Simulation summary

Q: What does PBEsol give for La₂YC₃O₉F₃ in Amm2?
A: The E_f is -2.76 eV per atom.

Task: estimate the LDA result for BaTl2Te4 in Cccm (remark: doubtful: it includes the strain energy of another functional's geometry).
Answer: E_f -0.53 eV per atom